Computed values

cubic elemental rhodium (Rh) (Fm-3m), interstitial helium atom at the 1/2⟨110⟩ edge dislocation, 1/2⟨110⟩(111) slip system, dislocation line along ⟨112⟩, one defect every 9.3 Å along the dislocation by PBEsol => nearest-neighbor distance of He in the bulk 1.78 angstrom, net charge on the helium atom from Löwdin population analysis, in the bulk 0.20 e
SiC (F-43m), interstitial He at the C core of the Lomer edge dislocation, Burgers vector 1/2⟨110⟩, line along ⟨110⟩, glide plane (001), core structure: 5/7 ring, one defect per 12.3 Å of line by r2SCAN (remark: the crystal between the cell's cores is strongly sheared) => He nearest-neighbour distance at the dislocation core (q = 0) 2.19 angstrom, Löwdin charge on He at the dislocation core in charge state 0 0.05 e, lowest-energy site to core center distance (q = 0) 0.8 angstrom, percentage excess in Voronoi volume, in the pristine core, at its preferred site in charge state 0 1.1 %